{"formula": "InGaZnO4 in the amorphous state", "case": "O atom (bonded to 3 In; 3.41 Å from the defect) at interstitial H (charge -1; as H on metal; nearest metals Ga at 1.8 Å, In at 2.0 Å, Zn at 2.3 Å, Ga at 2.9 Å and In at 3.2 Å)", "xc": "HSE06 on r2SCAN geometries", "remark": "such values missed their lab check; a learned potential made the glass; usually not the lowest form at this charge; includes a lasting rearrangement of the glass", "quadrupole coupling C_Q of ¹⁷O [MHz]": 5.05}